DFT results

## gas-phase dissociative electron attachment e⁻ + ZrF(NMe2) → ZrF⁻ + NMe2
r2SCAN-D4//ωB97X-D3(BJ) results
remark: not checked against measurements; a ground state's spin is unsure
minimum energy thermochemically required for the reaction at 0 K: 3.00 eV

## electron-impact polar dissociation of TaI gas to I⁻ + Ta⁺
PBE0-D3(BJ)//ωB97X-D3(BJ) results
remark: not checked against measurements; a ground state's spin is unsure; an atom's spin-orbit lowering may be too small
minimum energy thermochemically required for the reaction at 0 K: 7.22 eV

## production of CF3⁻ plus SO2(OH) by dissociative attachment of a free electron to vapor-phase CF3SO3H, parent molecule: trifluoromethanesulfonic acid
r2SCAN-D4//ωB97X-D3(BJ) results
remark: not checked against measurements
minimum energy thermochemically required for the reaction at 0 K: 1.09 eV

## gas-phase dissociative ionization e⁻ + Se(OEt)2 → Se(OEt) + OEt⁺ (rearranged) + 2 e⁻
PBE0-D3(BJ)//ωB97X-D3(BJ) results
remark: not checked against measurements
minimum energy thermochemically required for the reaction at 0 K: 8.65 eV

## gas-phase dissociative electron attachment e⁻ + Si(O)MeF → SiMeF + O⁻
ωB97M-V//ωB97X-D3(BJ) results
remark: not checked against measurements
minimum energy thermochemically required for the reaction at 0 K: 4.66 eV

## reaction RhF2(NH2)(g) + e⁻ → RhF(NH2)(g) + F⁻(g)
CCSD(T)//ωB97X-D3(BJ) results
remark: not checked against measurements; a ground state's spin is unsure
minimum energy thermochemically required for the reaction at 0 K: 0.17 eV

## gas-phase DI process e⁻ + SnCl3(NiPr2) → 2e⁻ + SnCl3⁺ + NiPr2
r2SCAN-D4//ωB97X-D3(BJ) results
remark: not checked against measurements
minimum energy thermochemically required for the reaction at 0 K: 10.97 eV

## gas-phase dissociative electron attachment e⁻ + In(iPr-fmd)2 → In(iPr-fmd) + iPr-fmd⁻, iPr-fmd: N,N'-diisopropylformamidinato
r2SCAN-D4//ωB97X-D3(BJ) results
remark: not checked against measurements
minimum energy thermochemically required for the reaction at 0 K: -0.34 eV

## the gas-phase dissociative electron attachment e⁻ + RuF(NH2) → Ru(NH2)⁻ + F
PBE0-D3(BJ)//ωB97X-D3(BJ) results
remark: not checked against measurements; a ground state's spin is unsure
minimum energy thermochemically required for the reaction at 0 K: 4.23 eV

## gas-phase ion-pair formation e⁻ + W(CO)(PH3) → W(PH3)⁻ (rearranged) + CO⁺ + e⁻
B2GP-PLYP-D3(BJ)//ωB97X-D3(BJ) results
remark: not checked against measurements
minimum energy thermochemically required for the reaction at 0 K: 13.96 eV

## gas-phase electron-impact dissociative ionization OsO + e⁻ → O⁺ + Os + 2e⁻
r2SCAN-D4//ωB97X-D3(BJ) results
remark: not checked against measurements; a ground state's spin is unsure; lacks the spin-orbit correction
minimum energy thermochemically required for the reaction at 0 K: 19.28 eV

## gas-phase DI process e⁻ + MoCl5(NH2) → 2e⁻ + MoCl5⁺ + NH2
B2GP-PLYP-D3(BJ)//ωB97X-D3(BJ) results
remark: not checked against measurements
minimum energy thermochemically required for the reaction at 0 K: 10.62 eV

## gas-phase dissociative ionization e⁻ + MoCl5(SMe2) → MoCl4(SMe2) + Cl⁺ + 2 e⁻
r2SCAN-D4//ωB97X-D3(BJ) results
remark: not checked against measurements
minimum energy thermochemically required for the reaction at 0 K: 15.03 eV

## gas-phase dissociative electron attachment e⁻ + BCl(OtBu) → BCl + OtBu⁻
ωB97M-V//ωB97X-D3(BJ) results
remark: not checked against measurements
minimum energy thermochemically required for the reaction at 0 K: 2.34 eV

## gas-phase dissociative electron attachment e⁻ + WOF4(OMe2) → WOF4⁻ + Me2O
ωB97M-V//ωB97X-D3(BJ) results
remark: not checked against measurements
minimum energy thermochemically required for the reaction at 0 K: -1.56 eV

## gas-phase dissociative ionization e⁻ + isoprene → CH3C(CH2)CCH2 + H⁺ + 2 e⁻, parent molecule: 2-methyl-1,3-butadiene
ωB97M-V//ωB97X-D3(BJ) results
minimum energy thermochemically required for the reaction at 0 K: 17.69 eV

## the gas-phase dissociative ionization e⁻ + PdCp(OH) → PdCp + OH⁺ + 2 e⁻
ωB97M-V//ωB97X-D3(BJ) results
remark: not checked against measurements; a ground state's spin is unsure; a structure keeps a stray imaginary mode
minimum energy thermochemically required for the reaction at 0 K: 15.49 eV

## gas-phase DI process e⁻ + C2F5CN → 2e⁻ + C2F5⁺ + CN, parent molecule: pentafluoropropionitrile
ωB97M-V//ωB97X-D3(BJ) results
minimum energy thermochemically required for the reaction at 0 K: 14.12 eV

## process GeCl2Br2(g) + e⁻ → GeCl2Br(g) + Br⁺(g) + 2e⁻
CCSD(T)//ωB97X-D3(BJ) results
remark: not checked against measurements
minimum energy thermochemically required for the reaction at 0 K: 14.85 eV

## the gas-phase dissociative ionization e⁻ + SiMe3(CF3) → SiMe3⁺ + CF3 + 2 e⁻
B2GP-PLYP-D3(BJ)//ωB97X-D3(BJ) results
remark: not checked against measurements
minimum energy thermochemically required for the reaction at 0 K: 10.10 eV

## gas-phase ion-pair formation e⁻ + AlMe2(NEt2) → AlMe2⁻ + NEt2⁺ (rearranged) + e⁻
B2GP-PLYP-D3(BJ)//ωB97X-D3(BJ) results
remark: not checked against measurements
minimum energy thermochemically required for the reaction at 0 K: 8.30 eV

## gas-phase dissociative ionization e⁻ + ZrMeCl2 → ZrCl2⁺ + CH3 + 2 e⁻
PBE0-D3(BJ)//ωB97X-D3(BJ) results
remark: not checked against measurements
minimum energy thermochemically required for the reaction at 0 K: 10.31 eV

## gas-phase dissociative electron attachment e⁻ + AlMe2 → AlMe + CH3⁻
r2SCAN-D4//ωB97X-D3(BJ) results
remark: not checked against measurements
minimum energy thermochemically required for the reaction at 0 K: 2.13 eV

## gas-phase ion-pair formation e⁻ + InMe(tBu) → In(tBu)⁺ + CH3⁻ + e⁻
ωB97M-V//ωB97X-D3(BJ) results
remark: not checked against measurements
minimum energy thermochemically required for the reaction at 0 K: 7.57 eV

## electron-impact ion-pair formation from gas-phase MnI(CO)4 giving Mn(CO)4⁺ and I⁻
ωB97M-V//ωB97X-D3(BJ) results
remark: not checked against measurements; far from the other functionals; a ground state's spin is unsure
minimum energy thermochemically required for the reaction at 0 K: 6.41 eV

## dissociative attachment process e + TaF3Cl2 → F + TaF2Cl2⁻ in the gas phase
ωB97M-V//ωB97X-D3(BJ) results
remark: not checked against measurements
minimum energy thermochemically required for the reaction at 0 K: 3.63 eV

## process MoOFCl(g) + e⁻ → MoOCl(g) + F⁺(g) + 2e⁻
PBE0-D3(BJ)//ωB97X-D3(BJ) results
remark: not checked against measurements
minimum energy thermochemically required for the reaction at 0 K: 22.94 eV

## reaction IrO2Cl2(g) + e⁻ → IrOCl2(g) + O⁻(g)
CCSD(T)//ωB97X-D3(BJ) results
remark: not checked against measurements; some of this molecule's thresholds have a large triples correction
minimum energy thermochemically required for the reaction at 0 K: 1.79 eV

## gas-phase H2O⁺ formation via e⁻ + W(CO)5(OH2) → W(CO)5 + H2O⁺ + 2e⁻
B2GP-PLYP-D3(BJ)//ωB97X-D3(BJ) results
remark: not checked against measurements
minimum energy thermochemically required for the reaction at 0 K: 13.44 eV

## gas-phase dissociative electron attachment e⁻ + Ti(NMe2)2(OH)2 → Ti(NMe2)(OH)2⁻ + NMe2
r2SCAN-D4//ωB97X-D3(BJ) results
remark: not checked against measurements; a ground state's spin is unsure
minimum energy thermochemically required for the reaction at 0 K: 3.06 eV

## gas-phase dissociative ionization e⁻ + SnCl3(dmae) → SnCl2(dmae) + Cl⁺ + 2 e⁻, dmae: 2-dimethylaminoethoxo
B2GP-PLYP-D3(BJ)//ωB97X-D3(BJ) results
remark: not checked against measurements
minimum energy thermochemically required for the reaction at 0 K: 16.44 eV

## gas-phase dissociative electron attachment e⁻ + c-C4HF7 → c-C4F7⁻ + H, parent molecule: heptafluorocyclobutane
r2SCAN-D4//ωB97X-D3(BJ) results
remark: not checked against measurements
minimum energy thermochemically required for the reaction at 0 K: 0.99 eV